According to r2SCAN, AlLuPd2 (space group #225) has a magnetic moment of 0.0 μB/atom.